formula & case & method & remark & log10 of the lowest-barrier hop rate per second, two H on metals → H$_{2}$, charge 0, 100 °C & log10 of the lowest-barrier hop rate per second, two H on metals → H$_{2}$, charge 0, 250 °C & log10 of the lowest-barrier hop rate per second, two H on metals → H$_{2}$, charge 0, 400 °C \\
\hline
an O vacancy holding two H in amorphous InGaZnO4 of low density (5.24 g/cm³) & mean over sites & DD-PBE0 + transition-state theory with r²SCAN prefactors & a learned potential made the glass; not checked against measurements & -5.9 & -0.5 & 2.6 \\